DFT results

C$_{6}$H$_{9}$N$_{3}$S$_{2}$ in P2$_{1}$, +2.4% (001) biaxial strain by r2SCAN+D3(BJ) -> calculated minimum direct energy gap 2.279 eV
Zn$_{2}$HgN$_{6}$F$_{6}$ in C2/m by HSE06 hybrid DFT -> calculated minimum direct energy gap 5.311 eV
YLuH$_{2}$O$_{2}$S$_{2}$ in Pm by TASK -> calculated minimum direct energy gap 4.559 eV
FrK$_{2}$Ag$_{3}$Sb$_{2}$ in R$\bar{3}$m by r2SCAN meta-GGA -> calculated minimum direct energy gap 1.398 eV